| compound | symmetry | case | theory | remark | result | experiment |
|---|---|---|---|---|---|---|
| RbRu2Ge2 | Fddd | -2% biaxial strain in the (100) plane | DFT (PBE) | - | volume 22.0 Å³ per atom | - |
| ordered Mg0.5Zn0.5O | P3m1 | (10-10) biaxial strain, ε = +1% | DFT (PBE) | - | energy relative to the unstrained cell 1.282 meV/atom; mean in-plane stress, positive in tension 1.744 GPa | - |
| CdMg3Sn2O8 | Imm2 | - | MACE-MPA-0 (machine-learned potential) | without LO-TO splitting | highest zone-center phonon 643 cm⁻¹ | - |
| LiNaSb2F12 | R-3m | (10-10) biaxial strain, ε = +1.6% | DFT (PBE) | - | volume 17.6 Å³ per atom | - |
| B2 thallous chloride | - | - | DFT (PBEsol) | - | lattice constant a 3.767 Å; density 7.449 g/cm³; mean distance to the nearest neighbour 3.262 Å; shortest distance from Tl to another atom 3.262 Å | a = 3.842 Å, density = 7.018 g/cm³ (CsCl type, 298 K, X-ray density) |
| SnMnCu2 | Cmcm | (100) biaxial strain, ε = -0.75% | DFT (r2SCAN) | - | lattice constant a 5.731 Å; lattice constant b 9.604 Å; lattice constant c 4.328 Å; density 8.384 g/cm³; mean distance to the nearest neighbour 2.659 Å; shortest distance from Cu to its first shell of neighbours 2.629 Å | - |
| inverse Heusler RuMn2Si | F-43m | - | DFT (PBEsol) | doubtful | volume 11.8 Å³ per atom | - |
| ScLaS3 | Pnma | (010) biaxial strain, ε = -2.25% | DFT (PBEsol) | - | volume 21.4 Å³ per atom | - |